According to DFT-r2SCAN, AgTeSe2 [I4/mmm] (remark: doubtful) has a density of states within about 0.4 eV of the Fermi level of 0.468 states/eV per atom.
According to DFT-PBE, the neutral B$_\text{i}$ defect in monoclinic CsBaSb$_4$ [Pm, No. 6] (36-atom cell) has a density of states within about 0.4 eV of the Fermi level of 0.342 states/eV per atom.
According to DFT-PBEsol, Ge substituting for Si (next to 1 Mo, 3 Nb, 9 Si and 1 Ti) in TiNb2MoSi8 [C222] (1 in 16) has a density of states within about 0.4 eV of the Fermi level of 0.383 states/eV per atom.
At the DFT-r2SCAN level, hexagonal WAl$_5$ [P6$_3$22, No. 182] shows a density of states within about 0.4 eV of the Fermi level of 0.167 states/eV per atom.
According to DFT-PBE, the P$_\text{Si}$ defect (site 9 of 9) in triclinic ordered Sn$_{0.25}$Si$_{0.75}$ [P1, No. 1] (1 in 18) has a density of states within about 0.4 eV of the Fermi level of 0.182 states/eV per atom.
According to optB88-vdW, the neutral Vac$_\text{Ti}$ defect (site 2 of 4) in monoclinic Ti$_7$NbN$_8$ [C2/m, No. 12] (32-atom cell) has a density of states within about 0.4 eV of the Fermi level of 0.386 states/eV per atom.
According to rev-vdW-DF2, the neutral Sn$_\text{Se}$ defect (next to 3 Sn) in trigonal SnPtSe$_4$ [P$\bar{3}$m1, No. 164] (24-atom cell) has a density of states within about 0.4 eV of the Fermi level of 0.233 states/eV per atom.
At the DFT-PBEsol level, monoclinic Ta$_2$Nb$_3$TiC$_6$ [Pm, No. 6] shows a density of states within about 0.4 eV of the Fermi level of 0.335 states/eV per atom.